Simulation summary

KO₃Br (space group R3m, rhombohedral)
functional: PBE
remark: doubtful
lattice parameter c: 8.788 angstrom
experiment: a = 6.014, c = 8.156 Å

GeSi₆C₇ (space group R3m, rhombohedral), +1% uniaxial deformation along [11-20]
functional: PBE
lattice parameter c: 53.52 angstrom
D_calc: 3.567 g/cc
average nearest-neighbor distance ⟨dNN⟩: 1.902 angstrom
smallest first-neighbour distance of carbon: 1.884 angstrom
maximum first-shell bond length around carbon: 2.004 angstrom
average Poisson strain: -0.146 %

ScInGa2O6 (space group R3), -3.6% uniaxial strain along [1-100]
functional: PBEsol
lattice parameter c: 14.18 angstrom
D_calc: 6.077 g/cc
average nearest-neighbor distance ⟨dNN⟩: 1.962 angstrom
smallest first-neighbour distance of gallium: 1.919 angstrom
maximum first-shell bond length around gallium: 2.112 angstrom
average Poisson strain: 1.272 %

Sn₂ZnCdO₆ (space group R3, rhombohedral), -1.5% (10-10) biaxial strain
functional: PBEsol
lattice parameter c: 14.19 angstrom
D_calc: 7.074 g/cc
average nearest-neighbor distance ⟨dNN⟩: 2.052 angstrom
smallest first-neighbour distance of cadmium: 2.178 angstrom
maximum first-shell bond length around cadmium: 2.507 angstrom
lattice strain Δd/d0 of the (10-10) planes: 1.409 %

CuPt-ordered In₂AsSb, -0.5% (10-10) biaxial strain
functional: PBEsol
lattice parameter c: 21.77 angstrom
D_calc: 5.667 g/cc
average nearest-neighbor distance ⟨dNN⟩: 2.680 angstrom
smallest first-neighbour distance of indium: 2.630 angstrom
maximum first-shell bond length around indium: 2.814 angstrom
lattice strain Δd/d0 of the (10-10) planes: 0.406 %

LiSbO₂ (space group P3m1, trigonal), pressure: 4 GPa
functional: PBE+D3(BJ)
remark: doubtful
lattice parameter c: 4.446 angstrom
smallest first-neighbour distance of antimony: 2.013 angstrom
maximum first-shell bond length around antimony: 2.013 angstrom

Bi₆GaIn₅ (space group P-4m2, tetragonal), -1.5% (100) biaxial strain
functional: PBEsol
lattice parameter c: 14.25 angstrom
D_calc: 9.354 g/cc
average nearest-neighbor distance ⟨dNN⟩: 3.065 angstrom
smallest first-neighbour distance of gallium: 3.012 angstrom
maximum first-shell bond length around gallium: 3.053 angstrom
lattice strain Δd/d0 of the (100) planes: 1.570 %

SnPbO₃ (space group P4mm, tetragonal)
functional: r2SCAN
remark: doubtful
lattice parameter c: 4.124 angstrom

Co₆TaTi (space group P4/mmm, tetragonal), +3% (100) biaxial strain
functional: PBE
lattice parameter c: 7.468 angstrom
D_calc: 9.889 g/cc
average nearest-neighbor distance ⟨dNN⟩: 2.546 angstrom
smallest first-neighbour distance of titanium: 2.541 angstrom
maximum first-shell bond length around titanium: 2.625 angstrom
lattice strain Δd/d0 of the (100) planes: -3.596 %

Al₂AgCo₂ (space group I4/mmm, tetragonal)
functional: PBE
remark: doubtful
lattice parameter c: 16.61 angstrom

PtWSe₂Te₂ (space group P3m1, trigonal)
functional: rev-vdW-DF2
remark: doubtful
lattice parameter c: 12.26 angstrom

AgRhCs₄C₄ (space group P-3m1, trigonal)
functional: PBEsol
remark: doubtful
lattice parameter c: 10.51 angstrom
Ag-site bond length averaged over the 2 nearest neighbours: 2.007 angstrom